{"formula": "TiSi2(131) surface step SiH2I2(ad) → SiH2I(ad) + I(ad) (Strukturbericht C54, Si/Ti-terminated, cell edges a < b < c)", "xc": "rev-vdW-DF2", "remark": "it probably has a faster way to split", "length of the breaking I-Si bond in the transition state [Å]": 3.33, "ν_imag of the transition state (magnitude, slab frozen) [cm^-1]": 31, "net charge on the adsorbate at the saddle point (Bader partitioning) [e]": -0.87, "change in forward activation energy on including zero-point energy [eV]": 0.00}